First-principles data

Calculations on La2Au5Al5 in Pmmm with DFT-r2SCAN yield a unscreened plasma energy of free electrons of 4.84 eV, a least unscreened plasma energy over polarisations of 4.66 eV, a lowest plasmon of 12.64 eV, a plasmonic quality −ε1/ε2 at 633 nm of 0.19, a sunlight absorbed by an opaque piece of 38 % and a daylight through a 10 nm film of 22 %.

With DFT-r2SCAN, we obtain for Mn2TaAl in P4/mmm an interband ε2 (3 eV) of 17 and an interband ε2 (5 eV) of 10.

With r2SCAN+rVV10, we obtain for CaY2Te4 in Cmcm a calculated least direct gap with spin-orbit coupling of 1.02 eV.

Calculations on ZrMnSb2 in P-3m1 with DFT-r2SCAN (remark: metallic, and in good metals electrons carry most of the heat) yield a bulk over shear modulus of 1.55, a longitudinal sound speed of 4.32 km/s, a transverse sound speed of 2.55 km/s, a mean sound speed of 2.82 km/s, a Debye temperature of 293 K and a minimum lattice thermal conductivity of 0.64 W/(m K).

With DFT-r2SCAN, we obtain for LaAl4 in I4/mmm a wavelength (dip in reflectance) of 520 nm and a reflectance (dip in reflectance) of 56 %.

With DFT-r2SCAN, we obtain for Y3HfAl8 in P3m1 a volume of 19.4 Å³ per atom.

With DFT-HSE06, we obtain for Mg2Ti3O8 in C2/m a calculated least direct gap of 4.23 eV and a calculated band gap with spin-orbit coupling of 4.11 eV.

Calculations on Mg2RhGe in P63/mmc with DFT-r2SCAN (remark: metallic, and in good metals electrons carry most of the heat) yield a bulk over shear modulus of 1.69, a longitudinal sound speed of 5.66 km/s, a transverse sound speed of 3.26 km/s, a mean sound speed of 3.62 km/s, a Debye temperature of 416 K and a minimum lattice thermal conductivity of 1.0 W/(m K).